Calculated properties

monoclinic MgHg$_3$S$_4$ [C2/m] by SCAN0 -> computed smallest direct gap 2.555 eV
rhombohedral HfZrTi$_2$N$_4$ [R3m] by DFT (PBEsol) -> volume 10 Å³ per atom
CrZrNbN3 [I4mm] by DFT-LDA -> density of states within about 0.2 eV of the Fermi level 0.439 states/eV per atom, spin polarisation near the Fermi level -0.76 %, largest spin moment on one atom 1.925 μB, magnetocrystalline anisotropy (positive for an easy axis) 0.000 meV/atom, magnetocrystalline anisotropy per volume (positive for an easy axis) 0.004 MJ/m³, orbital moment of the most magnetic element -0.027 μB
InAlPSb [P3m1] by QSGW -> computed smallest direct gap 1.066 eV
orthorhombic AgZn$_2$GaO$_4$ [Fmm2] by SevenNet-0 (machine-learned potential) -> volume 13 Å³ per atom
rhombohedral Sn$_6$H$_{12}$N$_3$OP [R3m] by r2SCAN+rVV10 -> formation energy 0.2 eV per atom
CdHgSi2P4 [I-4] by SOGGA11 -> electron effective mass 0.35 electron masses
triclinic C$_{10}$H$_4$Cl$_5$NO$_2$S [P$\bar{1}$] by PBEsol+D3(BJ) (remark: doubtful) -> hole mass (harmonic mean over directions) 4.879 m_e
orthorhombic TaMoPt$_8$ [Cmmm] by SCAN (remark: doubtful: the average over energy may be far from the value at the Fermi level itself, and can even change the other way) -> density of states within about 0.2 eV of the Fermi level 0.982 states/eV per atom
W3MoCu2Al10 [P4/mmm] by HSE06 hybrid DFT (remark: doubtful: it includes the strain energy of another functional's geometry) -> formation energy -0.2 eV per atom
rhombohedral TaV$_2$C$_2$ [R$\bar{3}$m] by DFT (PBEsol) -> volume 11 Å³ per atom
trigonal IrCu$_4$Ag [P3m1], +2% strain applied along the [11$\bar{2}$0] axis by r2SCAN meta-GGA (remark: doubtful: the average over energy may be far from the value at the Fermi level itself, and can even change the other way) -> density of states within about 0.2 eV of the Fermi level 0.512 states/eV per atom
RbYIn2Cl6 [R3] by DD-r2SCANH -> computed smallest direct gap 6.026 eV
orthorhombic NbV$_2$Si$_6$ [C222], using the NbV$_2$Ge$_6$ cell parameters by DFT (PBEsol) -> density of states within about 0.2 eV of the Fermi level 0.551 states/eV per atom
orthorhombic MgZnGa$_2$Al$_2$O$_8$ [Imm2] by PBE0 -> computed band gap 6.1 eV
Mn2STe [Pmc21] by MACE-MPA-0 (machine-learned potential) (remark: without LO-TO splitting) -> highest zone-center phonon 261 cm⁻¹